Crystal & Case & Functional & Remark & Result \\
\hline
Cl-terminated Si(001)-(2×1) & reaction SiH4(g) + Cl* → H* + SiH3Cl(g) (exchange with a surface group; the two bonds swap partners) at a surface Si atom, 2.36 nm² surface cell & transition-state theory on rev-vdW-DF2//r2SCAN+rVV10 & not checked against measurements & log10 of the reaction rate per free site in s⁻¹ from the gas at 1 Torr and 400 °C -7.8; log10 of the reaction rate per free site in s⁻¹ from the gas at 1 Torr and 600 °C -5.2; log10 of the reaction rate per free site in s⁻¹ from the gas at 1 Torr and 800 °C -3.6; log10 of the reaction rate per free site in s⁻¹ from the gas at 1 Torr and 1000 °C -2.5 \\
α-cristobalite SiO$_{2}$(101) surface with a coverage of 4.9 F/nm² & etch step (*O)SiF3 + CHF3(g) → *OCHF2 + SiF4(g) (CHF3 breaking the last Si-O back bond; once the site has reacted with 2 HF), 1.63 nm² surface cell & transition-state theory on HSE06-D3(BJ)//r2SCAN+rVV10 & r2SCAN+rVV10 missed its lab check on barriers & log10 of the reaction rate per free site in s⁻¹ from the gas phase at 1 Torr and 25 °C -43.8; log10 of the reaction rate per free site in s⁻¹ from the gas phase at 1 Torr and 250 °C -24.7; log10 of the reaction rate per free site in s⁻¹ from the gas phase at 1 Torr and 600 °C -14.3; log₁₀[k(25 °C)/s⁻¹] for reaction from the adsorbed complex -35.1 \\
H-covered In0.5Ga0.5P(001)-2×2 & reaction PH3(g) + H* → PH2* + H2(g) (exchange with a surface group; the molecule's H atom bonds to the surface group's H atom, and the rest of the molecule stays on the surface) at a surface P atom, one H on each dimer, 1.28 nm² cell & transition-state theory on ωB97M-V//r2SCAN+rVV10 & not checked against measurements; one random arrangement of the alloy & log10 of the reaction rate per free site in s⁻¹ from the gas at 1 Torr and 400 °C -12.4; log10 of the reaction rate per free site in s⁻¹ from the gas at 1 Torr and 550 °C -9.6; log10 of the reaction rate per free site in s⁻¹ from the gas at 1 Torr and 700 °C -7.7; lg(k/s⁻¹), adsorbed state → TS, at 400 °C -6.0; lg(k/s⁻¹), adsorbed state → TS, at 550 °C -2.9; lg(k/s⁻¹), adsorbed state → TS, at 700 °C -0.6 \\
otherwise H-covered Si(001)-2×1 & reaction SiH3Cl(g) → SiH2Cl* + H* (dissociative adsorption) at the two atoms of one dimer (bare Ge and bare Ge), 2.36 nm² cell & transition-state theory on RPBE//r2SCAN+rVV10 & r2SCAN+rVV10 missed its lab check on barriers & log10 of the reaction rate per free site in s⁻¹ from the gas at 1 Torr and 400 °C -2.7; log10 of the reaction rate per free site in s⁻¹ from the gas at 1 Torr and 600 °C -1.6; log10 of the reaction rate per free site in s⁻¹ from the gas at 1 Torr and 800 °C -0.8; log10 of the reaction rate per free site in s⁻¹ from the gas at 1 Torr and 1000 °C -0.3 \\
β-Si3N4(0001) with 6.0 NH2 and 6.0 NH per nm² & etch step (*N)2(*NH)Si(OH) + HF(g) → (*N)2SiF(OH)···*NH2 (HF adding across the Si-N back bond (to *NH)), 1.50 nm² cell & transition-state theory on HSE06-D3(BJ)//r2SCAN+rVV10 with a CCSD(T) cluster correction & r2SCAN+rVV10 missed its lab check on barriers; a higher saddle may lie on the way & log10 of the reaction rate per free site in s⁻¹ from the gas phase at 1 Torr and 25 °C -12.9; log10 of the reaction rate per free site in s⁻¹ from the gas phase at 1 Torr and 250 °C -6.3; log10 of the reaction rate per free site in s⁻¹ from the gas phase at 1 Torr and 600 °C -2.8; log₁₀[k(25 °C)/s⁻¹] for reaction from the adsorbed complex -12.9; log₁₀[k(250 °C)/s⁻¹] for reaction from the adsorbed complex -2.2; log₁₀[k(600 °C)/s⁻¹] for reaction from the adsorbed complex 3.5 \\
hydroxylated rutile SnO$_{2}$(110) with 4.7 on-top OH and 4.7 bridging OH per square nanometre & reaction O-InMe2* + H2O → O-InMe(OH)* + CH4 (co-reactant's ligand exchange; following O-H* + InMe3 → O-InMe2* + CH4; the grafted In is bonded to one O and one OH of the surface), 1.29 nm² surface cell & transition-state theory on ωB97M-V//r2SCAN+rVV10 & r2SCAN+rVV10 missed its lab check on barriers; a lower path may exist; sensitive to the slab's thickness & log10 of the reaction rate per free site in s⁻¹ from the gas at 1 Torr and 100 °C -3.9; log10 of the reaction rate per free site in s⁻¹ from the gas at 1 Torr and 200 °C -2.6; log10 of the reaction rate per free site in s⁻¹ from the gas at 1 Torr and 300 °C -1.6; log10 of the reaction rate per free site in s⁻¹ from the gas at 1 Torr and 400 °C -1.0; lg(k/s⁻¹), adsorbed state → TS, at 100 °C -1.5; lg(k/s⁻¹), adsorbed state → TS, at 200 °C 1.6 \\
hydrogen-terminated Si(001)-2×1 surface with one carbon atom just beneath the reaction site & reaction SiH4(g) + H* → SiH3* + H2(g) (exchange with a surface group; the molecule's Si atom gives one of its own H atoms to the leaving group, and takes the surface's) at a surface Si atom, 2.36 nm² surface cell & transition-state theory on HSE06-D3(BJ)//r2SCAN+rVV10 & not checked against measurements & log10 of the reaction rate per free site in s⁻¹ from the gas at 1 Torr and 400 °C -10.7; log10 of the reaction rate per free site in s⁻¹ from the gas at 1 Torr and 600 °C -7.0; log10 of the reaction rate per free site in s⁻¹ from the gas at 1 Torr and 800 °C -4.6; log10 of the reaction rate per free site in s⁻¹ from the gas at 1 Torr and 1000 °C -3.0; lg(k/s⁻¹), adsorbed state → TS, at 400 °C -3.9; lg(k/s⁻¹), adsorbed state → TS, at 600 °C 0.1 \\
fluorinated m-HfO$_{2}$(-111) with 18.3 F/nm² & ligand transfer F* + SOCl2 → Cl* + SOFCl, which hands Cl to a top Hf atom (originally bonded to 5 F and 3 O), 1.31 nm² surface cell & transition-state theory on ωB97M-V//r2SCAN+rVV10 & r2SCAN+rVV10 missed its lab check on barriers; a higher saddle may lie on the way; other bonds change too; the barrier may be largely the molecule's release from another site; the products lie above the transition state; the starting site has a lower form; the surface is metastable, as it has a lower form & log10 of the reaction rate per free site (s⁻¹) from the gas at 1 Torr and 150 °C -2.7; log10 of the reaction rate per free site (s⁻¹) from the gas at 1 Torr and 250 °C -2.1; log10 of the reaction rate per free site (s⁻¹) from the gas at 1 Torr and 350 °C -1.6; log10 of the rate coefficient in s⁻¹ for crossing the activation barrier from the adsorbed state, 150 °C 0.5; log10 of the rate coefficient in s⁻¹ for crossing the activation barrier from the adsorbed state, 250 °C 2.9; log10 of the rate coefficient in s⁻¹ for crossing the activation barrier from the adsorbed state, 350 °C 4.5 \\
H-covered Ge(110) surface, apart from the reacting sites & reaction Si3H8(g) → Si2H5* + SiH3* (dissociative adsorption) at two bonded surface atoms (bare Ge and bare Ge), 1.36 nm² surface cell & transition-state theory on r2SCAN+rVV10 & this method missed its lab check on barriers & log10 of the reaction rate per free site in s⁻¹ from the gas at 1 Torr and 300 °C -2.6; log10 of the reaction rate per free site in s⁻¹ from the gas at 1 Torr and 400 °C -2.2; log10 of the reaction rate per free site in s⁻¹ from the gas at 1 Torr and 500 °C -1.8; lg(k/s⁻¹), adsorbed state → TS, at 300 °C 5.1; lg(k/s⁻¹), adsorbed state → TS, at 400 °C 6.1; lg(k/s⁻¹), adsorbed state → TS, at 500 °C 6.9 \\